LDA predicts that RhSn in P63/mmc has a density of states within about 0.2 eV of the Fermi level of 0.367 states/eV per atom and a mean Fermi velocity of 7.787 10⁵ m/s.

PBEsol predicts that NiZnGa in Amm2 (remark: without LO-TO splitting) has a highest zone-center phonon frequency of 302 cm⁻¹.

r2SCAN gives W3VC2N2 in R-3m (using the Ti3VC2N2 cell parameters) a density of states within about 0.2 eV of the Fermi level of 0.564 states/eV per atom.

PBEsol gives Ba2CaSe3 in P-3m1 a volume of 31.7 Å³ per atom.

PBEsol predicts that CsCuS in Cmcm (remark: without LO-TO splitting) has a highest zone-center phonon frequency of 431 cm⁻¹.

r2SCAN gives K4Na2PAs in P-6m2 a lattice constant a of 5.267 Å, a lattice constant c of 10.41 Å, a density of 2.046 g/cm³ and a mean distance to the nearest neighbour of 3.229 Å.

LDA (VWN) gives AlPdAu6 in I4/mmm (on the lattice of MgPdAu6) a density of states within about 0.2 eV of the Fermi level of 0.304 states/eV per atom.

LDA gives HgInGaTe4 in I-4 (remark: doubtful: it includes the strain energy of another functional's geometry) a formation energy of -0.27 eV per atom.

HSE06 gives HgGaAlS3Se in P1 ((010) plane strained biaxially by -2%) a calculated smallest direct gap of 2.533 eV.

LDA predicts that AgHI2 in I4/mcm has a calculated smallest direct gap of 0.808 eV.

r2SCAN+D3(BJ)-ATM gives SrYAuSeTe2 in Cmcm (remark: doubtful) a mean electron effective mass of 0.84 electron masses.

MS0 gives BaTiAs2O8 in P-3m1 a calculated smallest direct gap of 3.236 eV.